DFT results

compound	symmetry	system	theory	remark	result
regular Ge-Ge bond plus H near the GeO₂-on-Ge(001) interface	-	1.1 Å deep in Ge, measured from interface 1	HISS	one site in one model; shallow levels aren't counted; the passivant doesn't stay bonded at the defect; the defect moves or rebonds away from this site; includes a wider rearrangement of the stack	equilibrium charge state at EF = E_VBM of Ge 1 e; q at EF = E_CBM of Ge -1 e
zinc-blende Si₀.₅Ge₀.₅	F4̄3m	B replacing Si complexed with a Si-site vacancy, an ordered alloy, charge 0, Cs symmetry, local vibrational mode: the highest of 3	PBEsol at r2SCAN's lattice	the cell may be too small; may depend on the cell's size and k-points	harmonic wavenumber ν̃ 563 cm-1
a-GaZnO (Ga:Zn = 5:1)	-	O atom (bonded to 3 Ga and 1 Zn; 2.90 Å from the defect) at an O vacancy holding two H (charge +2; as one H on metal and a hydroxyl; the missing O was bonded to 3 Ga; nearest metals Ga at 1.9 Å, Ga at 2.0 Å, Ga at 2.1 Å, Zn at 3.0 Å and Ga at 3.1 Å)	r2SCAN meta-GGA	such values missed their lab check; a learned potential made the glass	NQCC C_Q for ¹⁷O 4.80 MHz; EFG asymmetry parameter η 0.07
clean Ir(111) surface	-	band of the antisymmetric C-H stretch of CH2 bonded to C and Ir (one mode per cell) at the reacting site after the step ZnEt2 → ZnEt* + Et*, 1.0 nm² surface cell	r2SCAN+rVV10	the product may have lower forms	average length of the stretching bonds 1.095 Å